Calculated properties

Formula  Space group  Case  Functional  Remark  Result
NNb₂  No. 162  interstitial Cl (Clᵢ) diffusion, at rest Cl takes a site of N and pushes that atom out, in the fastest direction, within the (001) plane  PBEsol + harmonic transition-state theory on rescaled r2SCAN geometries and vibrations  not checked against measurements; the lowest interstitial has a host atom off its site, which may take a high barrier to reach; in the undisturbed crystal it would dissolve less, bind to vacancies more strongly and perhaps move faster; the small cell strains the saddle, raising its energy; most of the impurity would be trapped at vacancies, so a measured diffusivity would be lower; reaching this path from the most stable site may cost more  base-10 logarithm of the diffusivity D (m²/s) at 100 °C -24.0; base-10 logarithm of the diffusivity D (m²/s) at 400 °C -16.5; base-10 logarithm of the diffusivity D (m²/s) at 800 °C -13.1; activation energy for diffusion from the Arrhenius slope at 400 °C 1.24 eV; log₁₀ of the diffusivity prefactor in m²/s at 400 °C -7.3
sapphire (Al₂O₃)  -  C–Ca defect pair (CAl–CaAl), charge -3, spin 1/2, about C1 symmetry, nucleus: O with 3 Al at 1.75 to 1.83 Å, 2.4 Å from the atom with the most spin  DD-PBE0 on HSE06 geometries  -  ¹⁷O A_iso -53.6 MHz; anisotropic ¹⁷O hyperfine coupling constant b (A∥ = a + 2b) -9.83 MHz; oxygen-17 quadrupole coupling constant (QCC) 3.53 MHz; net spin within the atom's Voronoi cell 0.060 electrons
unsupported (001) nanosheet comprising 6 cationic layers of orthorhombic Pca21-ZrO₂  -  polar axis c, with 1 H2O taken up on each face per 27 Å² cell, faces named by its polarization as cut  HSE06 on r2SCAN+rVV10 geometries  not checked against measurements; the film left that phase as it relaxed, and what it became depends on the search; sensitive to the arrangement of H  vacuum level offset ΔE_vac (positive polar face minus negative polar face) -0.44 eV
complex formed by VCl₄ and SiH₃N(CH₃)₂ in the gas phase before they exchange ligands to produce V(N(CH₃)₂)Cl₃ and SiH₃Cl  -  doublet  r2SCAN-D4//ωB97X-D3(BJ)  not checked against measurements  enthalpy change from the free reactants at 298 K -40.1 kJ/mol
4H-SiC  P63mc  Al on Si's site next to interstitial H, on the quasi-cubic site of Si, net spin 1 μB at charge -1 and 0 μB at charge -2  DD-r2SCAN  one charge is never the lowest (negative U); the pair isn't bound at some charges  (1-/2-) double acceptor level above the valence band 1.75 eV; (1-/2-) double acceptor level below the conduction band 1.75 eV
GaAs (F-43m) with Al on 1.56% of the Ga sites (3.4×10²⁰ cm⁻³)  -  periodic array of neutral dopants, at the undoped r2SCAN lattice, no spin-orbit coupling  LAK on r2SCAN geometries  not checked against measurements  doped-to-undoped conduction band velocity ratio at the filling level for one electron per dopant, corrected for supercell band folding 1; Bloch spectral weight of the unfolded CB where EF would lie if each dopant donated one electron 99 %; projection of the conduction band onto Al atoms at the Fermi energy for one electron per dopant atom 0.3 %; pre-doping CB weight on the replaced atom at EF for 1 e⁻ per dopant 0.9 %
amorphous Al2O3 between TaN(001) electrodes  -  O atom (bonded to 4 Al at 1.87 to 2.10 Å; 5.4 Å into the amorphous Al2O3 from the electrode's outer plane) in a stack  PBEsol ΔSCF on r2SCAN geometries  atoms' shifts narrowly missed their lab check; one small model of the interface; the stack has a lower, rebuilt form; the oxide's binding energies are probably too high  O 1s BE (vs. EF, calibrated to one measured line) 532.58 eV
CuInP₂S₆-type monolayer of CuLaP₂Se₆  -  uniform polarization reversal at fixed lattice, at the transition state  r2SCAN+rVV10  not checked against measurements  minimum Cu–Se distance for 6-fold coordinated Cu 2.44 Å; longest Cu-Se distance for 6-coordinate Cu 3.17 Å; minimum La–Se distance for 6-fold coordinated La 3.02 Å; longest La-Se distance for 6-coordinate La 3.06 Å
silicon solute at the Σ9 (221)[11̄0] coincidence-site-lattice symmetric tilt boundary in bcc tungsten  -  substituting on the most compressed W site, one solute atom per 0.90 nm²  r2SCAN  this method missed its lab check  E_seg relative to a substitutional site in bulk W (negative if bound) -0.71 eV
amorphous Ga-Zn-O with Ga:Zn = 1:2  -  O atom (bonded to 1 Ga and 2 Zn; 3.94 Å from the defect) at an O vacancy holding two H (charge 0; as two H on metals; the missing O was bonded to 1 Ga and 3 Zn; nearest metals Ga at 1.8 Å, Zn at 2.1 Å, Zn at 2.2 Å, Zn at 3.1 Å and Zn at 3.2 Å)  r2SCAN  not checked against measurements; a learned potential made the glass; includes a lasting rearrangement of the glass; with the core hole its sign may differ  ΔEB(O 1s, initial state) with respect to the pristine-film O average -0.35 eV; O 1s binding energy shift in the initial-state approximation, relative to the same atom without the defect 0.09 eV
amorphous In-Ga-O with In:Ga = 1:5  -  Ga atom (bonded to 5 O; 3.13 Å from the defect) at an O vacancy holding two H (charge +2; as one H on metal and a hydroxyl; the missing O was bonded to 1 In and 2 Ga; nearest metals Ga at 1.8 Å, Ga at 1.9 Å, In at 2.3 Å, Ga at 3.1 Å and Ga at 3.3 Å)  r2SCAN  such values missed their lab check; a learned potential made the glass; the sign means little, as η is near 1  ⁷¹Ga QCC (C_Q) 10.0 MHz; electric-field-gradient (EFG) asymmetry η 0.95
amorphous In-Ga-O with In:Ga = 1:2  -  In atom (bonded to 5 O; to 6 O without the defect; 2.77 Å from the defect) at an O vacancy (charge 0; the missing O was bonded to 3 In and 1 Ga; nearest metals Ga at 1.8 Å, In at 2.0 Å, In at 2.0 Å, In at 2.8 Å and In at 3.6 Å)  r2SCAN  such values missed their lab check, which had only other elements; a learned potential made the glass  ¹¹⁵In C_Q 265 MHz; electric-field-gradient (EFG) asymmetry η 0.14
a shorted capacitor of wurtzite Al0.86B0.14N (0001) between Al(111) electrodes  -  8 cation planes thick, ordered alloy with zigzag chains of the rarer cation, fcc Al strained to fit the film, abrupt single-domain model  PBEsol on r2SCAN+rVV10 geometries  the same calculation in r2SCAN+rVV10 missed its lab check; the electrode is strained by up to 5.2%; an electrode reconstructed; includes any change in the interface's bonding  electron barrier change ΔΦn upon polarization switching (away from the electrode minus toward it) -0.03 eV
interstitial H atom near the interface of an Al₂O₃ layer on Ge(001)  -  0.3 Å into the Ge from interface 2, the lower (001) face of Ge against Al2O3, bonded to 1 O at charge +1, bonded to 1 O at charge -1  HISS  one site in one model; shallow levels aren't counted; the H stays a proton, with its electrons on the stack's own atoms; its depth differs with its charge  most stable defect charge state with the Fermi energy at the top of the germanium valence band 1 e; stable charge state with the Fermi level at the conduction band minimum of Ge -1 e
Sn-substituted perovskite BaZrO₃ (6 Sn on Zr sites per 8 formula units)  -  one quasi-random cell, stress-free, space group P4/mmm, pseudocubic axes a ≤ b ≤ c  LDA  the same calculation in r2SCAN+rVV10 missed its lab check; its symmetry isn't settled  soft-mode frequency (E ∥ a) 123 1/cm; frequency of the soft mode polarized along b 123 1/cm; frequency of the soft mode polarized along c 123 1/cm; ratio of the soft-mode dielectric strength to the ionic permittivity along a 0.32; soft-mode fraction of the ionic dielectric tensor component ε_ion,bb 0.32; fraction of the c-axis ionic permittivity due to the soft mode 0.40
a parallel bilayer of GaSe midway between AbbA BccB and AbbA CaaC stacking  -  at +2% biaxial strain, sites lettered from the bottom, anions in capitals  rev-vdW-DF2  not checked against measurements; sensitive to the choice of valence shells  ΔE vs. AbbA BccB stacking 16.27 meV per unit cell; van der Waals gap (distance between facing atomic planes) 3.293 Å